First-principles data

Crystal  Symmetry  System  Method  Remark  Computed band gap [eV]  experimental value
Tl2MnSnTe4  I-42m  (100) surface, 12.6 Å film  hybrid DFT (HSE06)  not the ground state  1.2  -
ScHf2Zn9  C2/m  (100) surface, 12.5 Å film  DFT (LDA)  -  0.0  -
AuRb4Br2Cl  P2/m, no. 10  -  MN12-SX  -  3.4  -
Hf2Si  P-62m  (10-10) surface, 18.8 Å film  HSEsol  -  0.0  -
zinc oxide(1 0 0) surface  Pnma, no. 62  19.8 Å thick film  r2SCAN-L  -  1.0  bulk ZnO (P63mc): band gap 3.4 eV (298 K)
Hf4Cu2YLaN8  Amm2, no. 38  -  hybrid DFT (HSE06)  -  1.1  -
CN  -  thin film exposing the (010) face, ca. 11 Å thick, outermost carbon exchanged for germanium  hybrid DFT (HSE06)  -  0.0  -
InGaAl4SbAs5  Cm  -  hybrid DFT (HSE06)  -  1.3  -